At the r²SCAN+SOC level, the (10-10) AuCu<sub>5</sub> surface [P-62m, no. 189] (film thickness 7.8 Å) (remark: doubtful) shows a DOS within ~0.2 eV of E<sub>F</sub> of 0.405 states/eV per atom.